{"compound": "melt-quenched amorphous InGaZnO4 (quench rate 270 K/ps)", "system": "Ga atom (bonded to 4 O at 1.82 to 1.94 Å), defect-free, quenched sample 7", "method": "r²SCAN with semicore states", "remark": "such values missed their lab check; a learned potential made the glass", "quadrupole interaction constant C_Q of the ⁷¹Ga nucleus [MHz]": 19.9}